* CaGeSe2 (R-3m, rhombohedral), temperature: 900, bands: hse06, carriers: holes, doping: 19: perturbation theory (r²SCAN) electronic permittivity, as AMSET was given it 9.5
* strontium phosphide (I-42d, tetragonal): r2SCAN formation energy -1.26 eV per atom; vs measured: Sr3P2 (phase not stated): formation enthalpy -152 kcal/mol (298 K)
* Y3P2Se (P-3m1): r2SCAN density 4.85 g/cm³, energy above competing phases -5 meV/atom, cohesive energy 5.63 eV/atom, states at Fermi level 0.21 per eV per atom
* La2Sn3Bi3 (Pmmm, orthorhombic), (0 0 1)-oriented surface: r²SCAN+rVV10 work function 4.26 eV
* Zr2MoSi2 (P4/mbm, tetragonal), (2 1 1)-oriented surface: r2SCAN surface energy 2.17 J/m²
* MgAl2S4 (R-3m): Boltzmann equation in r²SCAN+rVV10 share of the lattice thermal conductivity that is tunnelling between modes at 300 K by the Boltzmann equation in r2SCAN 0.84 %, ratio of the best direction's lattice thermal conductivity to the worst's at 300 K by the Boltzmann equation in r2SCAN 6.47, lattice thermal conductivity in its worst direction at 300 K by the Boltzmann equation in r2SCAN 3.91 W/(m K), mean width of the phonons, as a share of their frequency, at 300 K by the Boltzmann equation in r2SCAN 1.01 %, mean lattice thermal conductivity in r2SCAN with dispersion forces at 300 K 18.2 W/(m K)
* C11b Zr2Pd: Meep, on r²SCAN contrast of the mask's dense lines 92.3 %, mask's difference in best focus between two pitches 11.4 nm
* BaB2Se6 (Cmce, orthorhombic): r²SCAN+rVV10 shear modulus 13 GPa, Young's modulus 34 GPa
* Au2Ta4O11 (Cc): an optimally tuned hybrid (PBE-based) tuned share of exact exchange at short range 38.2 %, spread of the Wannier function that it's tuned on 1.06 Å²
* Th2Cu7Al3 (P2/m, monoclinic): r2SCAN volume 16.1 Å³ per atom
* rock salt yttrium monosulfide: r2SCAN magnetic moment 0.00 μB per atom
* Sr5Zn6 (Cmmm, orthorhombic): r2SCAN phonon-limited resistivity at 300 K along the best direction 27.60 μΩ cm